When Re on Ga's site in GaAlSb2 (space group P-4m2) (an ordered alloy, with the pure elements as reservoirs) is calculated with r2SCAN+rVV10 with HSE06 band edges (remark: not checked against measurements), the defect formation energy with E_F halfway between the VBM and CBM is 3.71 eV and the most stable charge state with the Fermi level at midgap is 0.00 e.